DFT results

Crystal & Case & Method & Remark & Bond dissociation energy (BDE) at 0 K [eV] \\
\hline
gas-phase dissociation Zr(MeCp)Me → ZrMe + MeCp & - & PBE0-D3(BJ)//ωB97X-D3(BJ) & not checked against measurements; a ground state's spin is unsure & 4.56 \\
unimolecular decomposition of ZrCl2(NH2)(g) to ZrCl(NH2)(g) and Cl(g) & - & r²SCAN-D4//ωB97X-D3(BJ) & not checked against measurements; a ground state's spin is unsure & 5.44 \\
gas-phase dissociation InMe2(NHMe) → InMe(NHMe) + CH3 & - & CCSD(T)//ωB97X-D3(BJ) & not checked against measurements & 2.74 \\
gas-phase dissociation Ni(C2Me2)(CO)2 → Ni(CO)2 + MeC≡CMe & C2Me2: 2-butyne & B2GP-PLYP-D3(BJ)//ωB97X-D3(BJ) & not checked against measurements & 1.69 \\
gas-phase dissociation CH3C≡CH → C2H + CH3 & parent molecule: propyne & ωB97M-V//ωB97X-D3(BJ) & not checked against measurements & 5.58 \\
gas-phase dissociation SnH2Me → SnH2 + CH3 & - & ωB97M-V//ωB97X-D3(BJ) & not checked against measurements & 1.73 \\
the gas-phase dissociation TaCl2(NH2) → TaCl(NH2) + Cl & - & r²SCAN-D4//ωB97X-D3(BJ) & not checked against measurements; a ground state's spin is unsure & 5.04 \\
gas-phase dissociation InCl3(OMe2) → InCl3 + Me2O & - & PBE0-D3(BJ)//ωB97X-D3(BJ) & not checked against measurements & 0.97 \\
unimolecular decomposition of IrCl3(OH)(g) to IrCl2(OH)(g) and Cl(g) & - & B2GP-PLYP-D3(BJ)//ωB97X-D3(BJ) & not checked against measurements; a ground state's spin is unsure & 2.33 \\
Ga–NH2 bond cleavage in gas-phase Ga(NH2) & - & B2GP-PLYP-D3(BJ)//ωB97X-D3(BJ) & not checked against measurements & 3.69 \\
gas-phase dissociation SiMe2(iPr) → SiMe2 + iPr & - & PBE0-D3(BJ)//ωB97X-D3(BJ) & not checked against measurements & 2.44 \\
gas-phase dissociation MoCpH(CO)3 → MoH(CO)3 + Cp & - & PBE0-D3(BJ)//ωB97X-D3(BJ) & not checked against measurements & 4.94 \\
the gas-phase dissociation TeO2Cl → TeO2 + Cl & - & PBE0-D3(BJ)//ωB97X-D3(BJ) & not checked against measurements & 1.40 \\
gas-phase dissociation SiCl3(OPh) → SiCl2(OPh) + Cl & - & ωB97M-V//ωB97X-D3(BJ) & not checked against measurements & 4.90 \\
gas-phase dissociation SnMe3Et → SnMe2Et + CH3 & - & ωB97M-V//ωB97X-D3(BJ) & not checked against measurements & 2.99 \\
unimolecular decomposition of ZrOI2(g) to ZrI2(g) and O(g) & - & B2GP-PLYP-D3(BJ)//ωB97X-D3(BJ) & not checked against measurements & 7.75 \\